Task: estimate the transition-state theory on optB88-vdW//r2SCAN+rVV10 result for the reaction O-H* + Hf(MeCp)2Me(OMe) → O-Hf(MeCp)2Me* + MeOH (Hf(MeCp)2Me(OMe) = methoxo(methyl)bis(methylcyclopentadienyl)hafnium) at a full inhibitor layer of ethanol (bound by EtOH + OH* → C2H5O* + H2O; 5.9 per nm²) on amorphous HfO2 with 6.7 OH per nm² (1.19 nm² cell, gas at 10 Pa) (remark: not checked against measurements; a surface atom is drawn up, over an unknown barrier; one patch of a glass that a learned potential made; the separated products may be too high; with estimated vibrations).
Answer: activation energy from the local Arrhenius slope for gaseous product desorption at 250 °C 0.42 eV and log10 of the desorption rate constant of the gaseous product in s⁻¹ at 250 °C 11.6

Task: estimate the transition-state theory on r2SCAN+rVV10 result for the reaction MoO2Cl2 → MoO2Cl* + Cl* at a full inhibitor layer of 1,3-diisopropylimidazol-2-ylidene (bound by IiPr → C9H15N2* + ½ H2; 1.7 per nm²) on bare TiN(100) (1.78 nm² cell, gas at 10 Pa) (remark: not checked against measurements; from a constrained structure, not a true saddle; its electronic state is in doubt; the product can fall back, so it assumes a further step that takes 1 s; with estimated vibrations).
Answer: log10 of the site-normalized net reaction rate in s⁻¹ at 250 °C, with competing channels neglected -2.4, log10 of the site-normalized net reaction rate in s⁻¹ at 400 °C, with competing channels neglected -1.6 and log10 of the site-normalized net reaction rate in s⁻¹ at 550 °C, with competing channels neglected -1.1

Task: estimate the r2SCAN+rVV10 result for the reaction [C4H9S]* + SiH2I2 → I* + [C4H9S]SiH2I* at a full inhibitor layer of butanethiol (bound by BuSH → C4H9S* + ½ H2; 6.1 per nm²), less one molecule per cell, on pristine W(110) (supercell area of 1.48 nm²) (remark: not checked against measurements; the reference layer relaxed to a lower form; the top may be a constrained point on the way into the layer).
Answer: ΔE‡ relative to the separated reactants -0.45 eV

Q: What does ωB97M-V//r2SCAN+rVV10 give for the reaction C2F3O2* + H2O → CF3COOH + OH* at a full inhibitor layer of CF3COOH (bound by CF3COOH + OH* → C2O2F3* + H2O; 3.4 per nm²) on OH-terminated amorphous SiO₂ (4.1 OH nm⁻²) (supercell area of 1.45 nm²) (remark: r2SCAN+rVV10 missed its lab check on layers' densities and losses; one patch of a glass that a learned potential made; the slab has a lower form)?
A: The ΔEr for forming the adsorbed products from the non-interacting reactants is -0.38 eV, the reaction energy from the separated reactants to the separated products is 0.43 eV, the overall reaction energy, separated reactants to separated products (annealed surface) is 0.06 eV and the product desorption energy is 0.81 eV.

Task: estimate the r2SCAN+rVV10 result for the reaction HfCl4 → HfCl3* + Cl* at a full inhibitor layer of (dimethylamino)trimethylsilane (bound by SiMe3(NMe2) → SiC3H9* + C2H6N*; 1.1 per nm²), less one molecule per cell, on Ru(0001), with a quarter layer of O in hcp hollows (2×2) (1.76 nm² cell).
Answer: reacting Hf-Cl distance at the transition state 3.77 angstrom, reacting Hf-O distance at the transition state 2.02 angstrom and reacting Cl-Ru distance at the transition state 3.43 angstrom